Computed values

ScVC2 (R-3m), +1.5% biaxial strain in the (0001) plane, other dimensions held / DFT (PBEsol) / density of states within about 0.2 eV of the Fermi energy 0.230 states/eV per atom / average v$_F$ 3.892 10⁵ m/s
LiIrF$_6$ (R$\bar{3}$) / vdW-DF-cx / density of states within about 0.2 eV of the Fermi energy 0.794 states/eV per atom / DOS spin polarization near E$_F$ -99.90 % / highest spin moment of any atom 1.167 μ_B